{"formula": "a shorted capacitor of polar (Pca21) Hf0.5Zr0.5O2 (001) between Ti-ended TiN(111) electrodes", "case": "8 cation planes thick, ordered alloy, rock-salt TiN strained to fit the film, abrupt single-domain model, polarization counted from cubic fluorite, with 1/6 O removed for each outermost cation at its top interface, polarized away from the top interface", "xc": "TASK on r2SCAN+rVV10 geometries", "remark": "not checked against measurements; the film became distorted at an interface; the reference film became distorted at an interface", "Δ(E_CBM − E_F) at the top interface relative to the stoichiometric termination [eV]": -0.05}
{"formula": "ferroelectric Pca2_1 Hf0.5Zr0.5O2(001) film sandwiched between W(110) electrodes under short-circuit conditions", "case": "8-cation-layer monodomain film, cation-ordered, sharp interfaces, bcc W electrodes strained to the film lattice, 1/6 excess O per terminal cation at the top interface, P referenced to cubic fluorite and directed toward the top electrode", "xc": "r2SCAN+rVV10", "remark": "not checked against measurements", "Δ(E_CBM − E_F) at the top interface relative to the stoichiometric termination [eV]": -0.03}